Calculated properties

According to rev-vdW-DF2//r2SCAN+rVV10, the reaction C2H5S2* + H* → ethanedithiol at a full inhibitor layer of 1,2-ethanedithiol (bound by ethanedithiol + OH* → C2H5S2* + H2O; 3.3 per nm²) on amorphous HfO2 with 6.7 OH per 100 Å² of surface (simulation cell cross-section 1.19 nm²) (remark: r2SCAN+rVV10 missed its lab check on layers' densities and losses; one patch of a glass that a learned potential made) has an activation barrier of 0.75 eV, a reaction energy (to the adsorbed products) of 0.56 eV, a reaction energy (to the separated products) of 1.61 eV and a desorption energy of the gaseous product of 1.06 eV.
According to transition-state theory on r2SCAN+rVV10, HfCl4 adsorbed on a full inhibitor layer of butylphosphonic acid (bound by BuPO3H2 → PC4H10O3* + ½ H2; 5.2 per nm²) on bare cubic TaN(100), distorted (1.54 nm² cell) (remark: not checked against measurements; includes a change in the slab's buckling; the ideal slab's distortion is peculiar to this cell; with estimated vibrations) has a Arrhenius activation energy of molecular desorption (250 °C) of 0.41 eV, a log10 of the prefactor of molecular desorption in s⁻¹ (250 °C) of 16.5, a log10 of the rate constant of molecular desorption in s⁻¹ (150 °C) of 11.5 and a log10 of the rate constant of molecular desorption in s⁻¹ (250 °C) of 12.5.